Compound, Symmetry, Theory, Formation enthalpy [eV per atom]
Ta2Mo2C3, C2/m, DFT-r2SCAN, -0.41